First-principles data

YIr2Si2 (space group I4/mmm)
functional: DFT (r2SCAN)
300 K resistivity of 8-nm-wide square nanowires calculated with the r²SCAN functional: 21.9 μΩ-cm

ThRh3B (space group Pm-3m)
functional: DFT (r2SCAN)
300 K resistivity of 8-nm-wide square nanowires calculated with the r²SCAN functional: 97.1 μΩ-cm

ZrBeSi (space group P-6m2)
functional: DFT (r2SCAN)
300 K resistivity of 8-nm-wide square nanowires calculated with the r²SCAN functional: 60.8 μΩ-cm

Li2Pt (space group P-3m1)
functional: DFT (r2SCAN)
300 K resistivity of 8-nm-wide square nanowires calculated with the r²SCAN functional: 5.1 μΩ-cm

Mg4AgAu2Bi (space group P4/mmm)
functional: DFT (r2SCAN)
300 K resistivity of 8-nm-wide square nanowires calculated with the r²SCAN functional: 18.3 μΩ-cm

CaZn2 (space group Imma)
functional: DFT (r2SCAN)
300 K resistivity of 8-nm-wide square nanowires calculated with the r²SCAN functional: 35.8 μΩ-cm

LaThB2N2 (space group Amm2)
functional: DFT (r2SCAN)
300 K resistivity of 8-nm-wide square nanowires calculated with the r²SCAN functional: 17.8 μΩ-cm

HfTiInC (space group P63mc)
functional: DFT (r2SCAN)
300 K resistivity of 8-nm-wide square nanowires calculated with the r²SCAN functional: 18.8 μΩ-cm

Na3Pt7B2 (space group R-3m)
functional: DFT (r2SCAN)
300 K resistivity of 8-nm-wide square nanowires calculated with the r²SCAN functional: 26.2 μΩ-cm

LaYAu2 (space group Amm2)
functional: DFT (r2SCAN)
300 K resistivity of 8-nm-wide square nanowires calculated with the r²SCAN functional: 42.2 μΩ-cm

BaPtGe3 (space group I4mm)
functional: DFT (r2SCAN)
300 K resistivity of 8-nm-wide square nanowires calculated with the r²SCAN functional: 37.9 μΩ-cm

LaThBe2Si2 (space group P-3m1)
functional: DFT (r2SCAN)
300 K resistivity of 8-nm-wide square nanowires calculated with the r²SCAN functional: 46.5 μΩ-cm

NbN (niobium(III) nitride) (space group P-62m)
functional: DFT (r2SCAN)
300 K resistivity of 8-nm-wide square nanowires calculated with the r²SCAN functional: 33.6 μΩ-cm

ScTiAl6 (space group P4/mmm)
functional: DFT (r2SCAN)
300 K resistivity of 8-nm-wide square nanowires calculated with the r²SCAN functional: 21.6 μΩ-cm
electron thermal conductivity k_e at T = 300 K: 67 W m⁻¹ K⁻¹

SrCu2GeAs (space group I4mm)
functional: DFT (r2SCAN)
300 K resistivity of 8-nm-wide square nanowires calculated with the r²SCAN functional: 35.9 μΩ-cm

Co2BeAl (space group Fm-3m)
functional: DFT (r2SCAN)
300 K resistivity of 8-nm-wide square nanowires calculated with the r²SCAN functional: 12.5 μΩ-cm

ThPb3 (space group Pm-3m)
functional: DFT (r2SCAN)
300 K resistivity of 8-nm-wide square nanowires calculated with the r²SCAN functional: 38.3 μΩ-cm

LiLuPd2 (space group P4/mmm)
functional: DFT (r2SCAN)
300 K resistivity of 8-nm-wide square nanowires calculated with the r²SCAN functional: 15.2 μΩ-cm

LaNiIrAl5 (space group Imm2)
functional: DFT (r2SCAN)
300 K resistivity of 8-nm-wide square nanowires calculated with the r²SCAN functional: 29.6 μΩ-cm

Pd3InSnS2 (space group R-3m)
functional: DFT (r2SCAN)
300 K resistivity of 8-nm-wide square nanowires calculated with the r²SCAN functional: 63.2 μΩ-cm

Na3BaCaN (space group P3m1)
functional: DFT (r2SCAN)
300 K resistivity of 8-nm-wide square nanowires calculated with the r²SCAN functional: 18.4 μΩ-cm

Li7B2 (space group P-6m2)
functional: DFT (r2SCAN)
300 K resistivity of 8-nm-wide square nanowires calculated with the r²SCAN functional: 17.2 μΩ-cm

LiGa2Al2 (space group I4/mmm)
functional: DFT (r2SCAN)
300 K resistivity of 8-nm-wide square nanowires calculated with the r²SCAN functional: 8.6 μΩ-cm

NiPtCuAl (space group P4/nmm)
functional: DFT (r2SCAN)
300 K resistivity of 8-nm-wide square nanowires calculated with the r²SCAN functional: 15.3 μΩ-cm

NaGa4 (space group I4/mmm)
functional: DFT (r2SCAN)
300 K resistivity of 8-nm-wide square nanowires calculated with the r²SCAN functional: 26.5 μΩ-cm

LaCoGe3 (space group I4mm)
functional: DFT (r2SCAN)
300 K resistivity of 8-nm-wide square nanowires calculated with the r²SCAN functional: 40.1 μΩ-cm

Sc3HgO (space group Pm-3m)
functional: DFT (r2SCAN)
300 K resistivity of 8-nm-wide square nanowires calculated with the r²SCAN functional: 39.6 μΩ-cm

ScCuH (space group P4/nmm)
functional: DFT (r2SCAN)
300 K resistivity of 8-nm-wide square nanowires calculated with the r²SCAN functional: 22.6 μΩ-cm

WNiP2 (space group P63/mmc)
functional: DFT (r2SCAN)
300 K resistivity of 8-nm-wide square nanowires calculated with the r²SCAN functional: 40.5 μΩ-cm

Pd2CdZn (space group I4/mmm)
functional: DFT (r2SCAN)
300 K resistivity of 8-nm-wide square nanowires calculated with the r²SCAN functional: 12.5 μΩ-cm

LiRhPdGe (space group F-43m)
functional: DFT (r2SCAN)
300 K resistivity of 8-nm-wide square nanowires calculated with the r²SCAN functional: 32.2 μΩ-cm

LiZr3N4 (space group I4/mmm)
functional: DFT (r2SCAN)
300 K resistivity of 8-nm-wide square nanowires calculated with the r²SCAN functional: 35.1 μΩ-cm